First-principles data

At the PBEsol level, Ti4Ta2AlCrC4 (P-6m2, No. 187) ((1+1) SL) shows a formation energy from the elements of -0.63 eV per atom. According to rVV10, NbWTa2S3Te3Se2 (P3m1, No. 156) ((2+2) SL) has a formation energy from the elements of -0.60 eV per atom. At the PBE+D3(BJ)+U level, HgZnSiSe2S2 (C2, No. 5) ((1+1) SL) shows a reciprocal of the direction-averaged inverse hole effective mass of 0.360 m_e. According to HSE06@PBE, a 2D form of GaTe (gallium monotelluride) (parallel bilayer, Te-on-Ga stacking) (remark: doubtful) has a CBM depth below vacuum of 3.77 eV.